DFT results

* zincblende CdS (F$\bar{4}$3m, cubic), substitutional Mn on the Cd site: r2SCAN meta-GGA distance from the Mn atom to its nearest neighbour, S (charge 0) 2.44 Å, displacement of the Mn atom from the lattice site (charge 0) 0.02 Å